Simulation summary

Within r2SCAN+rVV10, HfS2 in space group P-3m1 doped to 1.7×10²¹ cm⁻³ with Br on the S sublattice (5.56% of sites) (layered bulk crystal, periodically repeated neutral dopants, lattice parameters fixed at the undoped r2SCAN+rVV10 values) (remark: not checked against measurements) is found to have a mean Δa/a0 (free cell) of 0.315 %, a relative c-axis expansion expected on cell optimization of 1.146 %, a relative linear expansion perpendicular to c expected on cell optimization of -0.101 %, a linear lattice dilation per unit dopant density of 1.90 Å³ and a calculated lattice-strain component of ΔEg upon doping of 0.045 eV.
wurtzite CdS (P63mc) with I on 1.39% of the S sites (2.8×10²⁰ cm⁻³) (periodic array of neutral dopants, at the undoped r2SCAN+rVV10 lattice) was studied in r2SCAN (remark: not checked against measurements), where its mean Δa/a0 (free cell) equals 0.256 %, its relative c-axis expansion expected on cell optimization equals 0.331 %, its relative linear expansion perpendicular to c expected on cell optimization equals 0.219 %, its linear lattice dilation per unit dopant density equals 9.24 Å³ and its calculated lattice-strain component of ΔEg upon doping equals -0.021 eV.
2H-WS2 (P63/mmc) with N on 1% of the S sites (3.7×10²⁰ cm⁻³) (bulk layered crystal, periodic array of neutral dopants, at the undoped r2SCAN+rVV10 lattice) was studied in r2SCAN+rVV10 (remark: not checked against measurements), where its mean Δa/a0 (free cell) equals -0.121 %, its relative c-axis expansion expected on cell optimization equals -0.283 %, its relative linear expansion perpendicular to c expected on cell optimization equals -0.041 %, its linear lattice dilation per unit dopant density equals -3.30 Å³ and its calculated lattice-strain component of ΔEg upon doping equals -0.014 eV.